CuAgMgSiSe2Te2 (C2) by PBEsol -> reciprocal of the direction-averaged inverse hole effective mass 0.224 m0
Na2SeCl2Br4 (I4/m) by r²SCAN (remark: doubtful) -> reciprocal of the direction-averaged inverse hole effective mass 1.720 m0
lead titanium tin oxide PbTi2SnO6 (Amm2) by MVS (remark: doubtful) -> reciprocal of the direction-averaged inverse hole effective mass 0.633 m0
1T-HfS2, +1% uniaxial strain along [0001] by LDA -> reciprocal of the direction-averaged inverse hole effective mass 0.338 m0
Lu2S2Te (Immm) by rev-vdW-DF2 -> reciprocal of the direction-averaged inverse hole effective mass 0.300 m0
NaGeBiTe3 (P3m1), -1% uniaxial strain along [0001] by PBEsol -> reciprocal of the direction-averaged inverse hole effective mass 0.416 m0, total energy per atom referenced to zero strain 0.400 meV per atom, σ_uniaxial (tensile > 0) -0.378 GPa
TiSiC2 (P6_3mc), -0.75% uniaxial strain along [11-20] by PBEsol -> reciprocal of the direction-averaged inverse hole effective mass 1.497 m0
SrAsH (R3m), -1.5% biaxial strain in the (0001) plane by r2SCAN+rVV10 -> reciprocal of the direction-averaged inverse hole effective mass 0.282 m0, 50th-percentile optical transition energy 4.499 eV, total energy per atom referenced to zero strain 2.588 meV per atom, average in-plane normal stress (+ tensile, − compressive) -1.214 GPa
Al5PAs2Sb2 (I-4m2) by rSCAN -> reciprocal of the direction-averaged inverse hole effective mass 0.248 m0
mercury platinum fluoride HgPtF6 (R-3) by r2SCAN-L (remark: doubtful) -> reciprocal of the direction-averaged inverse hole effective mass 3.161 m0
titanium oxide TiO2 (P6_3/mmc) by PBEsol (remark: doubtful) -> reciprocal of the direction-averaged inverse hole effective mass 1.412 m0; vs observed: TiO2 (anatase, I41/amd): hole mass = 0.8 m_e
Cu2AlBS4 (P1) by PBEsol -> reciprocal of the direction-averaged inverse hole effective mass 0.635 m0, 50th-percentile optical transition energy 5.100 eV, energy relative to the I-4 ordering 58.27 meV per atom
CO2 (Pbcn) by rVV10 (remark: doubtful) -> reciprocal of the direction-averaged inverse hole effective mass 3.030 m0
Ba4Ca2SnGeTe8 (C2/m), +1.5% shear strain between [001] and [010] by LDA (remark: doubtful) -> reciprocal of the direction-averaged inverse hole effective mass 0.627 m0
Zn3SeTe2 (C222), +1.5% biaxial strain in the (001) plane, other dimensions held by GLLB-SC -> reciprocal of the direction-averaged inverse hole effective mass 0.276 m0
CuAu-ordered In0.5Ga0.5P (P-4m2) by PBEsol -> reciprocal of the direction-averaged inverse hole effective mass 0.161 m0
alpha-PbO2-type SnO2 (Pbcn) by HSE06 (remark: doubtful) -> reciprocal of the direction-averaged inverse hole effective mass 1.504 m0
C6H16O14 (P-1), at 4 GPa by rVV10 -> reciprocal of the direction-averaged inverse hole effective mass 1.960 m0
sodium scandium telluride NaScTe2 (R-3m) by PBEsol -> reciprocal of the direction-averaged inverse hole effective mass 0.257 m0
wurtzite ZnSe (P6_3mc), -1.5% uniaxial strain along [1-100] by GLLB-SC -> reciprocal of the direction-averaged inverse hole effective mass 0.355 m0; vs observed: unstrained ZnSe (zincblende, F-43m): hole mass = 0.6 m_e (300 K)
In2AlBP4 (Amm2) by PBEsol (remark: doubtful: the gap is so narrow that the bands may be inverted) -> reciprocal of the direction-averaged inverse hole effective mass 0.133 m0
tetragonal AgGaS2 by SG4 -> reciprocal of the direction-averaged inverse hole effective mass 0.404 m0
SiC (P3m1), +2.25% shear strain between [11-20] and [0001] by MVS -> reciprocal of the direction-averaged inverse hole effective mass 0.586 m0, 50th-percentile optical transition energy 8.392 eV; vs observed: unstrained SiC (4H, P63mc): hole mass = 1 m_e (300 K)
K4Ge4As2SbP (Cm) by r²SCAN -> reciprocal of the direction-averaged inverse hole effective mass 0.366 m0
potassium sodium strontium chloride KNaSr2Cl6 (R3), -0.8% biaxial strain in the (10-10) plane by LDA (remark: doubtful) -> reciprocal of the direction-averaged inverse hole effective mass 1.614 m0
calcium niobium oxide Ca3Nb2O8 (R-3m) by r²SCAN (remark: doubtful) -> reciprocal of the direction-averaged inverse hole effective mass 1.901 m0
Sn3S4Se2, free-standing 2D crystal, +3% biaxial strain in its plane by PBEsol -> reciprocal of the direction-averaged inverse hole effective mass 0.432 m0, total energy per atom referenced to zero strain 17.69 meV per atom, average in-plane stress σ2D (+ tensile, − compressive) 2.272 N/m
FeGa3 (P42/mnm), +4.5% shear strain between [100] and [001] by r²SCAN (remark: doubtful) -> reciprocal of the direction-averaged inverse hole effective mass 0.940 m0
sodium zinc bromide Na2ZnBr4 (Cmmm), +1% biaxial strain in the (001) plane by MGGAC (remark: doubtful) -> reciprocal of the direction-averaged inverse hole effective mass 1.327 m0
KAgO2 (Pmmm) by AM05 -> reciprocal of the direction-averaged inverse hole effective mass 1.701 m0
WCl6 (R-3) by GLLB-SC (remark: doubtful) -> reciprocal of the direction-averaged inverse hole effective mass 5.033 m0
MoWO6 (P4mm) by TPSS (remark: doubtful: the gap is so narrow that the bands may be inverted) -> reciprocal of the direction-averaged inverse hole effective mass 1.639 m0